First-principles data

InGaZnO$_{4}$ (amorphous, low density, 5.24 g/cm³), O atom (bonded to 2 In, 1 Ga and 1 Zn at 1.83 to 2.63 Å), quenched, defect-free, sample ID 2 by r2SCAN with semicore states (remark: such values missed their lab check; a learned potential made the glass) → quadrupole coupling C_Q of ¹⁷O 4.22 MHz
amorphous SiO$_{2}$ film surface with an areal OH density of 4.1/nm², reaction O-[C5H13O2Si]* + HfI4 → O-HfI3* + [C5H13O2Si]I at a full inhibitor layer of trimethoxy(propyl)silane (bound by Si(nPr)(OMe)3 + H* → SiC5H13O2* + CH4O; 2.8 per nm²), less one molecule per cell,, A = 1.45 nm² per cell by r2SCAN+rVV10 (remark: not checked against measurements; one patch of a glass that a learned potential made; the slab has a lower form) → transition-state energy (relative to the separated reactants) 0.82 eV, activation barrier (from the adsorbed state) 2.21 eV, reaction energy (from the separated reactants to the adsorbed products) -0.34 eV, reaction energy (from the separated reactants to the separated products) 0.51 eV